Simulation summary

With HSE06, we obtain for rhombohedral BaHfB2O6 (R-3c, #167) a calculated minimum direct band gap of 6.60 eV.